DFT results

dicadmium stannate (space group Pbam), (010) surface, against: CdS by band alignment (HSE06, as a correction to r2SCAN+rVV10) → E_CBM − E_CBM(CdS) at the HSE06 level -0.31 eV, HSE06 VBO for holes coming from CdS 0.17 eV, barrier height min(Φe, Φh) from CdS at the HSE06 level -0.31 eV